First-principles data

Crystal  Space group  Case  Method  Remark  Result  measured
Ca2Cu2Si  C2/c  (021) surface  r2SCAN  -  work function Φ 3.1 eV  -
orthorhombic Al₂Te₂Se  Imm2  -  DD-r2SCANH with spin-orbit coupling  -  lowest direct band-to-band transition energy minus band gap in DD-r2SCANH 0.08 eV  -
trigonal calcium silver telluride CaAg₂Te₂  P3̄m1  -  r2SCAN+rVV10  -  relative mass taken up as O₂ in the first step 3.1 %  -
Er3Ag3Ga8  Immm  -  r2SCAN  -  density ρ 8.91 g/cm^3; energy relative to competing phases -8 meV per atom; electronic DOS g(EF) 0.19 per eV per atom  -
Mg2SiSe4  Pnma  compare: mixture  PBEsol  -  PBEsol equilibrium volume 23.09 Å3/atom; formation energy calculated with the PBEsol functional -0.920 eV/atom  -
monoclinic lithium thallium chloride Li₃TlCl₆  C2/m  -  HSE06  -  calculated band-gap energy 3.3 eV  -
VMn2B4  Immm  (112) surface  r2SCAN  -  γ_surf 2.5 J/m^2  -
GeSiTe3  P-31m  (10-12) surface  r2SCAN+rVV10  -  work function Φ 4.8 eV  -
rhombohedral vanadium manganese iron silicide VMnFe₄Si₂  R3̄m  transition: Curie  r2SCAN linear response  -  linear-response mean-field estimate of the Curie point 622 K; Weiss temperature from linear-response exchange parameters 586 K; energy width of the spin-wave dispersion from a linear-response (LR) calculation 324 meV; Dsw (linear response) 416 meV Å²  -
triclinic V₂MgO₂F₆  P1  -  r2SCAN+U  not an altermagnet  degree of spin polarisation of a current flowing in the best direction 0.00 %; maximal altermagnetic spin-splitting energy 0.00 eV; average altermagnetic (AM) splitting of opposite-spin bands 0.000 eV  -
Hf3Zr2Ni2  Cmmm  (111) surface, no spin  r2SCAN  -  work function Φ 4.2 eV  -
orthorhombic zinc tin nitride  Pna2₁  -  r2SCAN+rVV10  -  formation energy per atom -0.2 eV/atom  -
monoclinic hafnium copper silicide Hf₃CuSi₃  C2/m  (101̄) face  r2SCAN  -  work function Φ 3.7 eV  -
tetragonal barium iron oxide Ba₃Fe₂O₆  I4/mmm  -  r2SCAN+U  -  E(lowest collinear) − E(spin spiral) 0.0 meV per magnetic atom; spin-spiral turn angle between the closest neighbors that turn, measured from collinear alignment 0.00 degrees; magnitude of the spin-spiral wave vector q 0 ° per nm  -
Cu3Ga  P63/mmc  -  r2SCAN  -  mean atomic volume 12 Å3/atom  -
orthorhombic intermetallic Ce₂Ru₂Tl  Cmmm  -  r2SCAN  -  mean atomic volume 22 Å3/atom  -
RbVBr3  P63/mmc  -  r2SCAN  -  formation energy per atom -1.6 eV/atom  -
monoclinic CuC₅H₆O₄·H₂O  P2₁/c  -  r2SCAN+U+rVV10  -  B0 25 GPa  -
P  C2/m  (11-1) surface  r2SCAN+rVV10  -  γ_surf 0.1 J/m^2  -
triclinic lutetium hafnium oxide Lu₄Hf₃O₁₂  P1̄  -  r2SCAN  -  density ρ 9.94 g/cm^3; energy relative to competing phases -15 meV per atom; cohesive energy Ec 7.56 eV/atom  -
trigonal intermetallic Fe₇Co₂  P3̄m1  -  r2SCAN  -  shear modulus 100 GPa; modulus of elasticity 255 GPa  -
orthorhombic Th₄CS₃  Cmmm  -  r2SCAN  -  shear modulus 57 GPa; modulus of elasticity 149 GPa  -
NaNbO3  R3c  -  HSE06, with r2SCAN's spin-orbit correction  -  calculated band-gap energy (Eg) in the PV cell 4.27 eV  NaNbO3 (Pbcm): band gap = 3.26 eV
cubic tungsten silicide WSi  P2₁3  (210) face  r2SCAN  -  γ_surf 2.5 J/m^2  -